Computed values

Compound	Space group	Method	Mixing enthalpy with respect to Cmcm HfNiSi<sub>2</sub> and Cmcm HfNiGe<sub>2</sub> [meV per atom]
Ni<sub>2</sub>Hf<sub>2</sub>SiGe<sub>3</sub>	Pm, monoclinic	PET-OMat-S (machine-learned potential)	11.51
HfNiSiGe	Pm	PET-OMat-S (machine-learned potential)	26.12